Simulation summary

LC-ωPBE predicts that a threefold-coordinated Ga atom with one dangling bond and three N neighbours, near the interface between Si3N4 and GaN(1-100) (0.7 Å into the GaN from interface 1, total charge 0, reaction: Ga• + H2 → Ga-H + H) (remark: one path at one site in one model; a doubtful saddle; no saddle lies above both ends; not checked against measurements) has a transition-state energy relative to the isolated neutral dangling bond and gas-phase H2 of 1.54 eV.